DFT results

a C dangling bond (backed by three Si) near the interface of SiO2 on the polar faces of 4H-SiC (model 4), 0.8 Å into the 4H-SiC from interface 2, the C face, (000-1), of 4H-SiC against SiO2, total charge 0, reaction: C• + H2 → C-H + H | r2SCAN+rVV10 (remark: one path at one site in one model; the reactants have a lower arrangement; the same calculation in HSE06 missed its lab check) | initial-state energy, EIS, with the lone neutral dangling bond and H2 in the gas phase as the energy zero 0.78 eV
•Ge≡Ge3 defect near the GeO2/Ge(001) interface, 1.5 Å into the Ge from interface 2, total charge 0, reaction: Ge• + H2 → Ge-H + H | r2SCAN+rVV10 (remark: one path at one site in one model; the released atom ends up bonded, not free; not checked against measurements) | initial-state energy, EIS, with the lone neutral dangling bond and H2 in the gas phase as the energy zero 0.20 eV | apparent reaction barrier measured from the isolated neutral dangling bond and gaseous H2 1.51 eV | reaction energy ΔEr with non-interacting reactants and non-interacting products 1.81 eV
•N=Si2 center near the Si3N4 interface with polar Al0.25Ga0.75N surfaces, 4.8 Å into the amorphous Si3N4 from interface 2, the N face, (000-1), of Al0.25Ga0.75N against Si3N4, total charge 0, reaction: N• + H2 → N-H + H | r²SCAN (remark: one path at one site in one model; not checked against measurements) | initial-state energy, EIS, with the lone neutral dangling bond and H2 in the gas phase as the energy zero 0.42 eV | apparent reaction barrier measured from the isolated neutral dangling bond and gaseous H2 0.48 eV | final-state energy relative to the isolated neutral dangling bond and gas-phase H2 0.08 eV | reaction energy ΔEr with non-interacting reactants and non-interacting products 0.02 eV
SiO2/Si0.75Ge0.25(110) strained to Si, Si dangling bond (backed by three Si, a centre of the Pb family) near the interface, 0.9 Å into the Si0.75Ge0.25 from interface 1, total charge 0, reaction: Si• + H2 → Si-H + H | HSE (remark: one path at one site in one model; the released atom ends up bonded, not free; the reactants have a lower arrangement; this method missed its lab check) | initial-state energy, EIS, with the lone neutral dangling bond and H2 in the gas phase as the energy zero 0.30 eV
an N dangling bond (backed by two Si) near the interface of Si3N4 on the polar faces of GaN, 2.4 Å into the amorphous Si3N4 from interface 2, the N face, (000-1), of GaN against Si3N4, total charge 0, reaction: N• + H2 → N-H + H | r2SCAN+rVV10 (remark: one path at one site in one model; the released atom ends up bonded, not free; not checked against measurements) | initial-state energy, EIS, with the lone neutral dangling bond and H2 in the gas phase as the energy zero 0.24 eV | apparent reaction barrier measured from the isolated neutral dangling bond and gaseous H2 1.15 eV | reaction energy ΔEr with non-interacting reactants and non-interacting products 0.52 eV
near-interface Si dangling bond with two Si neighbours and one O neighbour in Al:HfO2/SiO2/Si(001), 0.5 Å into the Si from interface 1, the upper (001) face of Si against SiO2, total charge 0, reaction: Si• + H2 → Si-H + H | r2SCAN+rVV10 (remark: one path at one site in one model; the same calculation in HSE06 missed its lab check) | initial-state energy, EIS, with the lone neutral dangling bond and H2 in the gas phase as the energy zero -0.02 eV | apparent reaction barrier measured from the isolated neutral dangling bond and gaseous H2 0.85 eV | reaction energy ΔEr with non-interacting reactants and non-interacting products 0.99 eV